{"compound": "Zn2AgSc2", "space_group": "P4/mbm", "method": "r²SCAN", "field gradient Vzz (Zn) [×10²¹ V/m²]": -1.37, "field gradient's asymmetry (Zn)": 0.13, "quadrupole coupling size (Zn) [MHz]": 4.03, "highest NQR line (Zn) [MHz]": 1.21}
{"compound": "Sr3PtIn", "space_group": "C2/m", "method": "r²SCAN", "electrons per atom (filled shells, Pt 5d)": 9.5, "band centre from the Fermi level (filled shells, Pt 5d) [eV]": -2.75, "electrons per atom (filled shells, In 5s)": 1.6, "band centre from the Fermi level (filled shells, In 5s) [eV]": -5.12, "electrons per atom (filled shells, In 5p)": 2.9, "band centre from the Fermi level (filled shells, In 5p) [eV]": -1.07}
{"compound": "Ta2Ti4C3S3", "space_group": "C2/c", "method": "r²SCAN", "mean Bader charge (Ti) [e]": 1.62, "mean Bader charge (Ta) [e]": 1.76, "mean Bader charge (C) [e]": -2.03, "mean Bader charge (S) [e]": -1.30}
{"compound": "RhRuSc6", "space_group": "I4/mmm", "method": "r²SCAN", "mean Bader charge (Sc) [e]": 0.78, "mean Bader charge (Ru) [e]": -2.39, "mean Bader charge (Rh) [e]": -2.27}
{"compound": "AuPd9Ta2", "space_group": "P4/mmm", "method": "r²SCAN", "volume [Å³/atom]": 15}
{"compound": "AuCuRb4As2", "space_group": "C2/m", "method": "r2SCAN+rVV10", "nearest neighbours (Cu–As) [Å]": 2.33, "nearest neighbours (Au–As) [Å]": 2.50, "nearest neighbours (Rb–As) [Å]": 3.51}
{"compound": "Sc3NS2", "space_group": "P-3m1", "method": "r²SCAN", "mean Bader charge (Sc) [e]": 1.69, "mean Bader charge (N) [e]": -2.00, "mean Bader charge (S) [e]": -1.53}
{"compound": "BaLa4Ti4O15", "space_group": "P3c1", "method": "r²SCAN", "mean Bader charge (Ba) [e]": 1.58, "mean Bader charge (La) [e]": 2.17, "mean Bader charge (Ti) [e]": 2.30, "mean Bader charge (O) [e]": -1.30}